Calculated properties

Compound  Symmetry  Theory  Result
Zr2VPd  P4/mmm  DFT (r2SCAN)  field gradient Vzz (Zr) 0.79 ×10²¹ V/m²; field gradient's asymmetry (Zr) 0.00; quadrupole coupling size (Zr) 3.38 MHz; highest NQR line (Zr) 1.01 MHz; field gradient Vzz (V) 3.67 ×10²¹ V/m²; field gradient's asymmetry (V) 0.00
Li6H4O  Cmcm  DFT (r2SCAN)  field gradient Vzz (O) -3.75 ×10²¹ V/m²; field gradient's asymmetry (O) 0.69; quadrupole coupling size (O) 2.32 MHz; highest NQR line (O) 0.645 MHz